We ran DFT-r2SCAN on indium antimony telluride (space group Immm, No. 71) (pressurized to 1 GPa) and found that its longest distance from In to its first shell of neighbours is 3.118 Å and its change in volume is -1.897 %.